PBEsol run on CdAl2SnSb4 (space group Cm, monoclinic), (010) facet, film 6.7 angstroms in thickness finished: calculated E_g = 0.00 eV
PBEsol run on Ca2N, (11-20) slab, roughly 9 Å in thickness, outermost Ca sites occupied by Ba finished: workfunction = 2.04 eV
PET-OMAD-S (machine-learned potential) run on monoclinic Ga2S3 (space group Cc, monoclinic), (010) facet, film 9.5 angstroms in thickness finished: surface energy σ = 0.48 J/m²
PBEsol run on Zn2SeTe (space group P2), Br substituting for Te (site 1 of 2), 1 in 6 finished: substitutional energy = 0.07 eV
PBE run on CoNi4Si10 (space group C2/m, monoclinic), (100) facet, film 11.0 angstroms in thickness finished: surface energy σ = 1.41 J/m²
PBEsol run on β-Ge3N4 (space group P6_3/m, hexagonal), (0001) facet, film 6.2 angstroms in thickness finished: VBM depth below vacuum = 6.26 eV
PET-OMat-S (machine-learned potential) run on YAlGe (space group Cmcm), (010) surface, 20.6 Å film finished: surface energy σ = 1.16 J/m²
PBE run on GeSiO4 (space group C222_1, orthorhombic) finished: atomic volume = 15.3 Å3/atom
HSE06@PBE run on W2Se3Te (space group Pmn2_1, orthorhombic), two-dimensional crystal, 1L (remark: doubtful) finished: VBM depth below vacuum = 4.90 eV
MACE-MPA-0 (machine-learned potential) run on YGaO3 (space group R32), neutral Ga-on-Y antisite, 40-atom cell, from the pure elements finished: ΔE_f = 3.93 eV
vdW-DF-cx run on GaAl5P4Sb2 (space group P1, triclinic), germanium-on-antimony substitution (next to 4 Al), 1/4 substitution (remark: doubtful: it includes the strain energy of another functional's geometry) finished: substitutional energy = 0.36 eV
MACE-MPA-0 (machine-learned potential) run on Pd2Si (space group P31m, trigonal), bismuth-on-silicon substitution (site 2 of 2), 1/9 substitution finished: substitutional energy = 2.95 eV